DFT results

1. trigonal SnPt$_{2}$SSe$_{5}$ (space group P3m1, #156): rev-vdW-DF2 D(E) averaged from about 0.2 eV below to about 0.2 eV above E$_{F}$ 0.120 states/eV per atom